With DFT-r2SCAN, we obtain for CaLa2PdO6 [P21/c] a magnetic moment of 0.00 μB per atom.
Calculations on KNa2Cu2AgP2 [C2/m] with DFT-r2SCAN yield a magnetic moment of 0.00 μB per atom.
Calculations on hexagonal K1 O2 Y1 [P6_3/mmc, no. 194] with DFT-HSE06 yield a magnetic moment of 0.00 μB per atom.
Calculations on KHf2N3 [P63/mmc] with DFT-r2SCAN yield a magnetic moment of 0.00 μB per atom.
Calculations on tetragonal Fe2B [I4/mcm, no. 140] with revTPSS yield a magnetic moment of 1.27 μB per atom. Experimentally, it has a saturation moment per atom of 1.27 μB (CuAl2 type).
With DFT-r2SCAN, we obtain for Zr3Hg [Pm-3n] a magnetic moment of 0.00 μB per atom.
Calculations on monoclinic Cs3 Cu1 S4 Si2 Te2 [C2/c, no. 15] with r²SCAN+rVV10 yield a magnetic moment of 0.00 μB per atom.
With DFT-r2SCAN, we obtain for monoclinic Co8 Cr1 Mn7 S16 [P2, no. 3] a magnetic moment of 0.47 μB per atom.
Calculations on monoclinic Cs1 Cu2 I4 La1 O1 [P2/m, no. 10] with DFT-PBEsol yield a magnetic moment of 0.00 μB per atom.
Calculations on triclinic Bi1 Nb3 O10 [P-1, no. 2] with r²SCANh yield a magnetic moment of 0.00 μB per atom.
Calculations on Ca2SnTe3 [P-3m1] with r²SCAN+rVV10 yield a magnetic moment of 0.00 μB per atom.
With DFT-r2SCAN, we obtain for Sc9Os6Te2 [P4mm] (remark: the magnetic order is undecided) a magnetic moment of 0.00 μB per atom.
With DFT-HSE06, we obtain for rhombohedral Ca3 Mn2 O5 [R-3m, no. 166] a magnetic moment of 0.00 μB per atom.
Calculations on rhombohedral Al1 As8 Sb1 Si2 Te6 [R3, no. 146] with r²SCAN+rVV10 yield a magnetic moment of 0.00 μB per atom.
With r²SCAN+rVV10, we obtain for rhombohedral Au1 Pt3 Sb8 [R-3, no. 148] a magnetic moment of 0.00 μB per atom.
Calculations on CuTe [P-3m1] with r²SCAN+rVV10 yield a magnetic moment of 0.00 μB per atom.
Calculations on cubic perovskite BaGeO3 with r²SCAN+rVV10 yield a magnetic moment of 0.00 μB per atom.
Calculations on monoclinic Li1 O3 V1 [P2_1/c, no. 14] with r²SCANh yield a magnetic moment of 0.00 μB per atom.
With r²SCAN+rVV10, we obtain for monoclinic Ir2 S1 Sb2 Te1 [P2_1, no. 4] a magnetic moment of 0.00 μB per atom.
With DFT-r2SCAN, we obtain for Y3W2SbO12 [Pc] a magnetic moment of 0.00 μB per atom.
With DFT-HSE06, we obtain for triclinic Bi1 I1 Mn3 O24 Se7 [P1, no. 1] (remark: the magnetic order is undecided) a magnetic moment of 0.08 μB per atom.
With DFT-r2SCAN, we obtain for hexagonal Al3 Yb1 [P6_3/mmc, no. 194] a magnetic moment of 0.00 μB per atom.
Calculations on rhombohedral C2 Sn1 Ta2 Zr1 [R-3m, no. 166] with DFT-PBEsol yield a magnetic moment of 0.00 μB per atom.
Calculations on BaTi6O13 [P-1] with DFT-r2SCAN yield a magnetic moment of 0.00 μB per atom.
With DFT-r2SCAN, we obtain for hexagonal As1 C3 Hf2 Nb2 [P6_3/mmc, no. 194] a magnetic moment of 0.00 μB per atom.
With DFT-r2SCAN, we obtain for rhombohedral Cd2 In1 O6 Sb1 [R3, no. 146] a magnetic moment of 0.00 μB per atom.
With DFT-r2SCAN, we obtain for famatinite-type Ga0.75Al0.25As a magnetic moment of 0.00 μB per atom.
With DFT-r2SCAN, we obtain for orthorhombic Al1 B2 Mg2 [Cmmm, no. 65] a magnetic moment of 0.00 μB per atom.
With r²SCAN+U, we obtain for FeAlSi4O11 [P1] a magnetic moment of 0.00 μB per atom.
With DFT-r2SCAN, we obtain for trigonal Ga3 In1 Ni3 [P-3m1, no. 164] a magnetic moment of 0.00 μB per atom.
With DFT-PBEsol, we obtain for orthorhombic Au2 Nb2 Re1 Ru1 [Pmma, no. 51] a magnetic moment of 0.00 μB per atom.
Calculations on orthorhombic As4 Cs4 Hf1 Ti1 [I222, no. 23] with r²SCAN+rVV10 yield a magnetic moment of 0.00 μB per atom.